## CsN₂H₆Cl (space group C2/c)
r²SCAN+rVV10 results
intralayer electron effective mass: 0.51 m_e
electron DOS mass mde: 0.49 m_e
Nc at 300 K: 8.5e+18 cm⁻³
CB1–CB2 separation: 1.68 eV
hole effective mass mp*: 9.5 m_e
hole effective mass parallel to the layers: 9.0 m_e

## NiMg₂Cl₆ (space group C2/m)
r²SCAN+U+rVV10 results
intralayer electron effective mass: 4.6 m_e
electron DOS mass mde: 12 m_e
Nc at 300 K: 1.1e+21 cm⁻³
energy offset of the next same-spin conduction band: 0.02 eV
hole effective mass mp*: 2.2 m_e
hole effective mass parallel to the layers: 1.5 m_e

## AlCrCl6 (space group C2)
r²SCAN+U+rVV10 results
intralayer electron effective mass: 10 m_e
electron DOS mass mde: 8.7 m_e
Nc at 300 K: 6.4e+20 cm⁻³
energy offset of the next same-spin conduction band: 0.02 eV
energy offset to the CBM of the other spin channel: 1.09 eV
hole effective mass mp*: 4.0 m_e

## TiGeTe₄ (space group Cmc2₁)
r²SCAN+rVV10 results
intralayer electron effective mass: 0.54 m_e
electron DOS mass mde: 1.1 m_e
Nc at 300 K: 2.9e+19 cm⁻³
CB1–CB2 separation: 0.00 eV
hole effective mass mp*: 0.60 m_e
hole effective mass parallel to the layers: 0.53 m_e

## SnOHBr (space group C2/m)
r²SCAN+rVV10 results
intralayer electron effective mass: 0.31 m_e
electron DOS mass mde: 0.64 m_e
Nc at 300 K: 1.3e+19 cm⁻³
CB1–CB2 separation: 0.24 eV
hole effective mass mp*: 0.87 m_e
hole effective mass parallel to the layers: 0.67 m_e

## indium selenide chloride (space group P2₁/c)
r²SCAN+rVV10 results
intralayer electron effective mass: 0.59 m_e
electron DOS mass mde: 1.2 m_e
Nc at 300 K: 3.2e+19 cm⁻³
CB1–CB2 separation: 0.00 eV
hole effective mass mp*: 2.9 m_e
hole effective mass parallel to the layers: 6.2 m_e

## YPSe₂S₂ (space group P1̄)
r²SCAN+rVV10 results
intralayer electron effective mass: 0.81 m_e
electron DOS mass mde: 1.6 m_e
Nc at 300 K: 5.2e+19 cm⁻³
CB1–CB2 separation: 0.33 eV
hole effective mass mp*: 1.6 m_e
hole effective mass parallel to the layers: 1.6 m_e

## C₃H₆NNaO₄ (space group P2₁/c)
r²SCAN+rVV10 results
intralayer electron effective mass: 6.9 m_e
electron DOS mass mde: 8.3 m_e
Nc at 300 K: 6e+20 cm⁻³
CB1–CB2 separation: 0.00 eV
hole effective mass mp*: 6.1 m_e
hole effective mass parallel to the layers: 4.1 m_e

## InPtF₆ (space group C2/m)
r²SCAN+rVV10 results
intralayer electron effective mass: 2.0 m_e
electron DOS mass mde: 4.9 m_e
Nc at 300 K: 2.8e+20 cm⁻³
energy offset of the next same-spin conduction band: 0.45 eV
energy offset to the CBM of the other spin channel: 0.10 eV
hole effective mass mp*: 8.0 m_e

## PuPdI₆ (space group C2/m)
r²SCAN+rVV10 results
intralayer electron effective mass: 3.2 m_e
electron DOS mass mde: 6.5 m_e
Nc at 300 K: 4.1e+20 cm⁻³
energy offset of the next same-spin conduction band: 0.14 eV
hole effective mass mp*: 1.6 m_e
hole effective mass parallel to the layers: 1.1 m_e

## MgSb2F12 (space group C2)
r²SCAN+rVV10 results
intralayer electron effective mass: 0.78 m_e
electron DOS mass mde: 0.76 m_e
Nc at 300 K: 1.7e+19 cm⁻³
CB1–CB2 separation: 0.89 eV
hole effective mass mp*: 13 m_e
hole effective mass parallel to the layers: 9.1 m_e

## TlPbO2Br (space group P21/m)
r²SCAN+rVV10 results
intralayer electron effective mass: 1.9 m_e
electron DOS mass mde: 1.7 m_e
Nc at 300 K: 5.6e+19 cm⁻³
CB1–CB2 separation: 0.82 eV
hole effective mass mp*: 2.2 m_e
hole effective mass parallel to the layers: 1.7 m_e

## HgAgBr₂Cl (space group P2₁/m)
r²SCAN+rVV10 results
intralayer electron effective mass: 0.32 m_e
electron DOS mass mde: 0.34 m_e
Nc at 300 K: 4.9e+18 cm⁻³
CB1–CB2 separation: 0.58 eV
hole effective mass mp*: 1.2 m_e
hole effective mass parallel to the layers: 1.0 m_e

## AuAsAt (space group P-1)
r²SCAN+rVV10 results
intralayer electron effective mass: 0.53 m_e
electron DOS mass mde: 1.6 m_e
Nc at 300 K: 4.9e+19 cm⁻³
CB1–CB2 separation: 0.92 eV
hole effective mass mp*: 0.48 m_e
hole effective mass parallel to the layers: 0.40 m_e

## InSeF (space group C2/m)
r²SCAN+rVV10 results
intralayer electron effective mass: 0.25 m_e
electron DOS mass mde: 0.25 m_e
Nc at 300 K: 3.1e+18 cm⁻³
CB1–CB2 separation: 2.07 eV
hole effective mass mp*: 0.71 m_e
hole effective mass parallel to the layers: 0.53 m_e

## ZrSe₂I₂ (space group C2/m)
r²SCAN+rVV10 results
intralayer electron effective mass: 1.5 m_e
electron DOS mass mde: 2.4 m_e
Nc at 300 K: 9.1e+19 cm⁻³
CB1–CB2 separation: 0.51 eV
hole effective mass mp*: 2.2 m_e
hole effective mass parallel to the layers: 2.2 m_e